Calculated properties

## anatase TiO2 (I41/amd), Cr migration by the interstitial mechanism, path: the lowest for long-range travel, charge +3
r²SCAN results
remark: not checked against measurements
Em: 1.11 eV

## Ag (Fm-3m), Os migration by the vacancy mechanism, on Ag's site, paired with a vacancy of Ag
r²SCAN results
remark: not checked against measurements
migration energy for three-dimensional diffusion: 1.34 eV
highest transition-state energy among the impurity hops, referenced to the ground-state impurity–vacancy complex: 1.34 eV
solute–vacancy binding energy (positive = attractive): 0.03 eV

## MoP (P-6m2), vacancy-mediated In diffusion, replacing molybdenum, with a molybdenum-site vacancy as its partner
optB86b-vdW on r2SCAN geometries results
remark: not checked against measurements; a structure wasn't relaxed in its final electronic state; a saddle isn't fully relaxed; activation energies built on it missed their lab check
Em in the (001) plane: 3.94 eV
upper bound on the barrier to 3D long-range migration, Em: 4.60 eV
highest transition-state energy among the impurity hops, referenced to the ground-state impurity–vacancy complex: 0.56 eV

## Mo3Si (Pm-3n), vacancy-mediated Sb diffusion, replacing molybdenum, with a molybdenum-site vacancy as its partner
RPBE on r2SCAN geometries results
remark: not checked against measurements; an upper bound; activation energies built on it missed their lab check
migration energy for three-dimensional diffusion: 2.80 eV
highest transition-state energy among the impurity hops, referenced to the ground-state impurity–vacancy complex: 2.63 eV

## diffusion of the substitutional P–Rh-vacancy pair along the Σ3 (112)[1-10] STGB of CsCl-type RhAl
r²SCAN results
remark: not checked against measurements; a path might leave an antisite behind
Em along [1-10]: 3.31 eV
Em along [11-1]: 3.55 eV
migration barrier along the easiest direction, referenced to bulk: -0.23 eV
migration barrier in the easiest direction minus the bulk's, plus the segregation energy: -2.07 eV

## WC (P-6m2), vacancy-mediated Ir diffusion, replacing tungsten, with a tungsten-site vacancy as its partner
PBEsol on r2SCAN geometries results
remark: not checked against measurements; activation energies built on it missed their lab check
Em in the (001) plane: 4.38 eV
upper bound on the barrier to 3D long-range migration, Em: 4.45 eV
highest transition-state energy among the impurity hops, referenced to the ground-state impurity–vacancy complex: 4.38 eV

## NbN (P-6m2), vacancy-mediated Fe diffusion, replacing niobium, with a niobium-site vacancy as its partner
optB86b-vdW on r2SCAN geometries results
remark: not checked against measurements; activation energies built on it missed their lab check
Em in the (001) plane: 2.45 eV
upper bound on the barrier to 3D long-range migration, Em: 3.48 eV
highest transition-state energy among the impurity hops, referenced to the ground-state impurity–vacancy complex: 1.56 eV

## Ta2N (P-31m), vacancy-mediated Ir diffusion, replacing tantalum, with a tantalum-site vacancy as its partner
r²SCAN results
remark: not checked against measurements; activation energies built on it missed their lab check
Em in the (001) plane: 3.14 eV
upper bound on the barrier to 3D long-range migration, Em: 3.22 eV
highest transition-state energy among the impurity hops, referenced to the ground-state impurity–vacancy complex: 1.91 eV

## diffusion of the substitutional Ta–Ni-vacancy pair along the Σ3 (112)[1-10] STGB of CsCl-type NiAl
r²SCAN results
remark: not checked against measurements; a path might leave an antisite behind; a lower path may exist
Em along [1-10]: 2.85 eV
Em along [11-1]: 3.07 eV
migration barrier along the easiest direction, referenced to bulk: 0.09 eV
migration barrier in the easiest direction minus the bulk's, plus the segregation energy: -0.88 eV

## ScAl (Pm-3m), vacancy-mediated Ti diffusion, replacing aluminum, with an aluminum-site vacancy as its partner
r²SCAN results
remark: not checked against measurements; the whole cell distorts, so it may depend on the cell's size; an upper bound; activation energies built on it missed their lab check
migration energy for three-dimensional diffusion: 2.93 eV
highest transition-state energy among the impurity hops, referenced to the ground-state impurity–vacancy complex: 1.98 eV

## diffusion of the interstitial C in bulk fluorite CoSi2
PBEsol results
remark: not checked against measurements; the defect's lowest form includes an antisite, and might come apart; some host atoms leave their sites in the lowest form
migration energy barrier: 1.54 eV

## Ti2CN (I41/amd), Ga migration by the interstitial mechanism, an ordered alloy
PBEsol on r2SCAN geometries results
remark: not checked against measurements
Em along [100]: 1.57 eV
migration energy for three-dimensional diffusion: 2.26 eV
dissolution energy of Ga at the rate-limiting saddle point (reference: bulk gallium): 10.07 eV

## TiB2 (P6/mmm), interstitial Ir diffusion
optB86b-vdW on r2SCAN geometries results
remark: not checked against measurements
Em in the (001) plane: 1.63 eV
upper bound on the barrier to 3D long-range migration, Em: 2.80 eV
energy cost of the true interstitial over the most stable form, where it replaces a host atom on its site: 1.20 eV
migration barrier for purely interstitial diffusion, without occupying a host lattice site: 0.42 eV

## PtAl2 (Fm-3m), Ga migration by the vacancy mechanism, on Al's site, paired with a vacancy of Al
PBEsol on r2SCAN geometries results
remark: not checked against measurements; activation energies built on it missed their lab check
migration energy for three-dimensional diffusion: 0.96 eV
highest transition-state energy among the impurity hops, referenced to the ground-state impurity–vacancy complex: 0.88 eV

## sinoite (Si2N2O), interstitial Au diffusion, path: the lowest for long-range travel along one line, charge -1
HSE06 results
remark: not checked against measurements
Em: 0.57 eV

## rutile GeO2, interstitial Pt diffusion, path: the lowest for long-range travel along one line, charge +2
r²SCAN results
remark: not checked against measurements
Em: 1.62 eV
migration volume ΔVm = ∂Em/∂P: 0.4 Å^3
biaxial strain sensitivity of the activation energy for migration, (001) plane, tension positive: -291 meV/%
dE_m/dε (uniaxial stress ∥ [100], tensile ε > 0): -77 meV/%

## Ta2AlC (P6_3/mmc), vacancy-mediated Mn diffusion, replacing aluminum, with an aluminum-site vacancy as its partner
PBEsol on r2SCAN geometries results
remark: not checked against measurements; activation energies built on it missed their lab check
Em in the (001) plane: 0.86 eV
highest transition-state energy among the impurity hops, referenced to the ground-state impurity–vacancy complex: 0.86 eV

## WSi2 (I4/mmm), interstitial Sn diffusion
optB86b-vdW on r2SCAN geometries results
remark: not checked against measurements
Em in the (001) plane: 2.59 eV
upper bound on the barrier to 3D long-range migration, Em: 3.82 eV

## zincblende ZnS (F-43m), interstitial Ga diffusion, path: the lowest for long-range travel, charge +3
HSE06 results
remark: not checked against measurements
Em: 2.08 eV

## diffusion of the O interstitial or interstitialcy along the Σ5 (210)[001] symmetric tilt grain boundary in rock-salt TiN
RPBE results
remark: not checked against measurements
Em along [001]: 0.69 eV
Em along [1-20]: 2.88 eV
migration barrier along the easiest direction, referenced to bulk: -0.19 eV
migration barrier in the easiest direction minus the bulk's, plus the segregation energy: -5.19 eV

## W2C (P-31m), vacancy-mediated Fe diffusion, replacing tungsten, with a tungsten-site vacancy as its partner
RPBE on r2SCAN geometries results
remark: not checked against measurements; activation energies built on it missed their lab check
Em along [001]: 2.66 eV
upper bound on the barrier to 3D long-range migration, Em: 2.72 eV
highest transition-state energy among the impurity hops, referenced to the ground-state impurity–vacancy complex: 1.65 eV

## MoN (Pnma), vacancy-mediated Pd diffusion, on the Mo site, paired with a V_Mo, axes b < c < a
PBEsol on r2SCAN geometries results
remark: not checked against measurements; the perfect host can distort, which makes this less sure; a structure wasn't relaxed in its final electronic state; activation energies built on it missed their lab check
Em along [010]: 2.95 eV
upper bound on the barrier to 3D long-range migration, Em: 3.05 eV
highest transition-state energy among the impurity hops, referenced to the ground-state impurity–vacancy complex: 0.79 eV

## RuSi (Pm-3m), interstitial Li diffusion
optB86b-vdW on r2SCAN geometries results
remark: not checked against measurements
migration energy for three-dimensional diffusion: 0.36 eV
dissolution energy of Li at the rate-limiting saddle point (reference: bulk lithium): 5.16 eV
energy cost of the true interstitial over the most stable form, where it replaces a host atom on its site: 0.34 eV
migration barrier for purely interstitial diffusion, without occupying a host lattice site: 0.17 eV

## zincblende BN, interstitial Pt diffusion, path: the lowest for long-range travel, charge 0
PBEsol results
remark: not checked against measurements
Em: 3.86 eV
migration volume ΔVm = ∂Em/∂P: -1.2 Å^3
lowest slope of migration energy vs. tensile biaxial strain in the (001) plane among hop orientations: -12 meV/%
biaxial strain sensitivity of the activation energy for migration, (001) plane, tension positive, signed maximum over orientations: 105 meV/%
minimum strain derivative of the migration barrier over orientations, uniaxial stress along [110] (tensile strain positive): -19 meV/%
highest change in migration barrier per unit tensile strain over all orientations, uniaxial stress along [110]: 60 meV/%